GGA-PBEsol gives RuPt2Al4 (space group R-3m) a C33 of 299.5 GPa, a C44 of 82.28 GPa, a polycrystalline Poisson's ratio ν (Hill average) of 0.284, a vL (polycrystal) of 5.596 km s⁻¹, an aggregate shear-wave velocity VS of 3.075 km s⁻¹ and a θD from elastic constants of 413.8 K.